DFT results

r²SCAN+rVV10 gives RbTiSe3 (P-1) a hole effective mass mh* at 18° from the (001) normal of 0.50 m_e, an effective hole mass along a direction 10 degrees from the crystallographic b axis of 1.2 m_e and a hole effective mass at 22° from [11−1] of 9.1 m_e.
r2SCAN gives SmPdP (P6_3/mmc) a position of the reflectivity dip of 410 nm and a reflectivity at the dip of 33 %.
r²SCAN+rVV10 gives Sb3AsS6 (P2_1/m) an effective mass of electrons of 0.42 m_e.
r²SCAN+rVV10 gives Cs2Tm2US6 (C2/m) an average net Bader charge per Cs atom of 0.82 e, an average net Bader charge per Tm atom of 1.98 e, an average net Bader charge per U atom of 2.14 e and an average net Bader charge per S atom of -1.29 e.